Computed values

Within r²SCAN ΔSCF on r²SCAN+rVV10 geometries, a C atom (in CH3O3S; bonded to 3 H and S) of reacted MeSO3H (split into CH3O3S (on Si) and H (on O)) on dried amorphous SiO2, with strained, exposed Si and 1.4 free OH per nm² (coverage 0.69 per nm²) (remark: not checked against measurements; one small patch, and a learned potential made the glass; the surface is metastable, as it has a lower form; other products may be lower) is found to have a ΔE_B(C 1s) relative to gas-phase MeSO3H (C bound to 3 H and S) of 0.08 eV, an initial-state part of the C 1s shift (relative to C bonded to 3 H and S in gaseous MeSO3H) of 0.71 eV and a final-state (screening) part of the C 1s shift (relative to C bonded to 3 H and S in gaseous MeSO3H) of -0.63 eV.